DFT results

We ran hybrid DFT (HSE06) on R-Nb2O5 (space group C2/m) (-3% uniaxial strain along [001]) and found that its calculated VBM–CBM gap is 3.52 eV. Measurements on unstrained Nb2O5 (phase not stated) find a band gap of 3.48 eV.